Calculated properties

HSE06 gives a molybdenum dopant on an aluminum site (MoAl) in AlN (charge -1, spin 2, about C1 symmetry) a total aluminum spin population of 0.42 electrons, a total molybdenum spin population of 2.87 electrons and a total nitrogen spin population of 0.71 electrons.